Compound & Symmetry & Case & Method & Remark & Result \\
\hline
AuCa & Cmcm, No. 63 & - & HSE06 hybrid DFT & - & near-Fermi-level density of states (DOS, window half-width ≈ 0.4 eV) 0.423 states/eV per atom \\
Al$_7$Mg$_2$Ca$_3$ & - & (100) slab, ~14 Å thick, indexed on the ordered crystal's axes & HSE06 hybrid DFT & doubtful: a label or description may not fit the structure that was computed & near-Fermi-level density of states (DOS, window half-width ≈ 0.2 eV) 0.351 states/eV per atom \\
(100) MoGaO$_4$F surface & P4/nmm, No. 129 & film 16.9 angstroms in thickness & SevenNet-l3i5+D3(BJ) (machine-learned potential) & - & surface energy γ 0.50 J m⁻² \\
HfCuInSe$_3$ & Cmcm, No. 63 & lead incorporated on the indium sublattice (Pb$_\text{In}$), sublattice concentration 1/6 & r2SCAN meta-GGA & - & unit cell dimension a 3.826 Å; lattice constant b 14.33 Å; c 10.11 Å; mean dopant-site bond length (CN = 12) 3.437 Å; atomic volume change ΔΩ/Ω$_0$ -1.015 % \\
ScK$_2$SbTe$_4$ & P2/m, No. 10 & neutral scandium antisite on the antimony site (Sc$_\text{Sb}$), relative to the pure elements, supercell of 32 atoms & DFT (PBEsol) & - & energy of formation -2.93 eV \\
NiInSb & F$\bar{4}$3m, No. 216 & - & HSE06 hybrid DFT & - & near-Fermi-level density of states (DOS, window half-width ≈ 0.2 eV) 0.280 states/eV per atom; Fermi-surface average of v$_F$ 8.915 10⁵ m/s \\
Al$_2$In$_5$As$_7$ & I$\bar{4}$m2, No. 119 & cadmium incorporated on the indium sublattice (Cd$_\text{In}$) (site 3 of 3), sublattice concentration 1/10 & HSE06 hybrid DFT & doubtful & total spin moment m$_s$ of the cell 0.000 μ_B; maximum site-projected spin moment 0.000 μ_B \\
Al$_8$Cu$_4$La & Immm, No. 71 & neutral aluminum self-interstitial (Al$_\text{i}$), 26 atoms per supercell & HSE06 hybrid DFT & - & near-Fermi-level density of states (DOS, window half-width ≈ 0.4 eV) 0.293 states/eV per atom \\
Pb7SSe4Te2 & I4mm & neutral Pb vacancy (site 3 of 7), 28-atom cell & GW (G0W0 from r2SCAN) & - & calculated maximum gap around the Fermi energy 0.820 eV; calculated highest occupied to lowest unoccupied eigenvalue gap 0.820 eV \\
(001) In$_2$Ti$_4$C surface & I4$_1$/amd, No. 141 & film 19.1 angstroms in thickness & r2SCAN meta-GGA & - & surface energy γ 1.17 J m⁻² \\
CrRbC$_2$O$_6$ & R$\bar{3}$, No. 148 & boron incorporated on the carbon sublattice (B$_\text{C}$), sublattice concentration 1/8 & GW (G0W0 from HSE06) & - & calculated maximum gap around the Fermi energy 3.041 eV; calculated highest occupied to lowest unoccupied eigenvalue gap 2.637 eV \\
AlCu$_3$Ti$_2$ & P6$_3$/mmc, No. 194 & - & EAM (force field) & - & volume per atom 14.4 Å3/atom \\
magnesium sulfide (MgS) & P4$_2$/mnm, No. 136 & (001)-oriented surface, film 10.2 angstroms in thickness & revTPSS & doubtful: it includes the strain energy of another functional's geometry & surface energy γ 0.65 J m⁻² \\
(11$\bar{2}$0) 2H-gold surface & - & film 5.7 angstroms in thickness & r2SCAN meta-GGA & - & ⟨d$_{NN}$⟩ 2.691 Å; height difference between the highest and lowest nuclei in the film 3.923 Å; closest atom–atom distance 2.691 Å \\
Hg$_3$CdSTe$_3$ & Amm2, No. 38 & chlorine incorporated on the sulfur sublattice (Cl$_\text{S}$), sublattice concentration 1/4 & SOGGA11 & - & calculated maximum gap around the Fermi energy 0.272 eV; calculated highest occupied to lowest unoccupied eigenvalue gap 0.000 eV \\
PbSnO3 & C2/m & (100) surface, 12.5 Å film & HSE06 hybrid DFT & - & electron affinity χ 4.14 eV \\